Simulation summary

r2SCAN+rVV10 predicts that the ligand transfer O* + Hacnac → O-H* + acnac* (acnac = 4-iminopent-2-en-2-olate), which hands acnac to a top Al atom (originally bonded to 3 O) on bare α-Al2O3(0001) (1.37 nm² cell) has a O-Al distance at the transition state (a bond that the reaction forms) of 1.84 Å, a H-O distance at the transition state (a bond that the reaction forms) of 1.30 Å, a H-N distance at the transition state (a bond that the reaction breaks) of 1.26 Å and a lower bound on the transition state's imaginary frequency of 961 cm-1.